Simulation summary

- Li₂Hf₂IrPtAlSn in R3m, temperature: 300, doping: 20: r²SCAN's bands with HSE06's correction to the gap (with spin-orbit coupling) calculated bandgap including spin-orbit coupling (negative if the bands overlap) 1.92 eV